{"formula": "YSc4N5 (yttrium scandium nitride)", "sg": "I4/m, #87", "case": "v(Y)^0, 40-atom cell, from the pure elements", "xc": "MACE-MPA-0 (machine-learned potential)", "defect formation enthalpy ΔHf [eV]": 7.3}
{"formula": "As1 Si1 Ta1", "sg": "P4/nmm, #129", "case": "As(Si)^0, 24-atom cell, from the pure elements", "xc": "PBEsol", "defect formation enthalpy ΔHf [eV]": 0.9}